Computed values

Within ωB97M-V//r²SCAN+rVV10 with a CCSD(T) cluster correction, the etch step (*Si)2(*SiH)Si(OH) + HBr(g) → (*Si)2(*SiH)SiBr + H2O(g) (HBr replacing OH) on Si(100)-(2×1) slab, one OH plus one H per dimer, every OH on the same row side (lateral cell area of 1.18 nm²) (remark: not checked against measurements) is found to have an adsorption energy before reaction (negative if bound) of -0.37 eV, an energy of reaction between the separated reactants and the separated products of -0.29 eV, a reaction energy before product desorption, relative to the separated reactants of -0.66 eV and a desorption energy of the product molecule of 0.37 eV.
Within r²SCAN+rVV10, the etch step (*NH)(*O)2SiF + CH3F(g) → (*NH)(*O)SiF2 + *OCH3 (CH3F breaking the Si-O back bond; NH in place of one of the site's O neighbours) on (101) surface of α-cristobalite SiO2 with a single-silanol density of 4.9 nm⁻² (periodic slab with a lateral area of 1.63 nm²) (remark: not checked against measurements) is found to have a reactant adsorption energy (negative if bound) of -0.46 eV, a reaction energy ΔEr (product relative to isolated reactants) of 0.98 eV and a ΔE_rxn (separated reactants → product, best site found) of 0.18 eV.
Within rev-vdW-DF2//r²SCAN+rVV10, the reaction BH3(g) → BH2* + H* (dissociative adsorption; BH2 goes to the Ge atom and H to the Si atom) at the two atoms of one dimer (bare Si and bare Ge) on otherwise hydrogen-covered silicon (001)-(2×1) surface (2.36 nm² slab cell) (remark: not checked against measurements) is found to have an adsorption energy before reaction (negative if bound) of -1.74 eV.
Within r²SCAN+rVV10, the reaction O-H* + SiMe3(NMe2) → O-SiMe3* + HNMe2 (first ligand exchange) on hydroxylated α-Al2O3(1-102), with 4.1 terminal OH and 4.1 bridging OH per nm² (1.22 nm² slab cell) (remark: not checked against measurements; other bonds change too) is found to have an adsorption energy before reaction (negative if bound) of -0.86 eV, an E(separated products) − E(separated reactants) of -1.02 eV, a reaction energy ΔE, separated reactants → adsorbed products (before desorption) of -1.60 eV and a desorption energy E_des (gaseous product) of 0.59 eV.
Within r²SCAN+rVV10, the etch step CF4(g) → CF3 (on 1 Ge) + F (on 1 Ge) (CF4 breaking its C-F bond) on bare Ge(100) with tilted surface dimers in a p(2×2) arrangement (lateral cell area of 1.28 nm²) (remark: not checked against measurements) is found to have an adsorption energy before reaction (negative if bound) of -0.22 eV and a ΔE from the separated reactants to the product of -1.44 eV.
Within HSE06-D3(BJ)//r²SCAN+rVV10, the etch step *NH + HBr(g) → Br (on 1 Si) + *NH-H (HBr splitting its H-Br bond; once the site has reacted with 1 HBr) on β-Si3N4(0001) surface without terminating groups (periodic slab with a lateral area of 1.50 nm²) (remark: not checked against measurements; the surface is metastable, as it has a lower form) is found to have a reactant adsorption energy (negative if bound) of -0.93 eV and a reaction energy ΔEr (product relative to isolated reactants) of -2.12 eV.
The ligand transfer F* + SOCl2 → Cl* + SOFCl, which hands Cl to a top Hf atom (originally bonded to 5 F and 3 O) on fluorinated monoclinic HfO2(-111), with 18.3 F per nm² (1.31 nm² cell) was studied in RPBE//r²SCAN+rVV10 (remark: not checked against measurements; the starting site has a lower form; the surface is metastable, as it has a lower form), where its adsorption energy before reaction (negative if bound) equals 0.44 eV.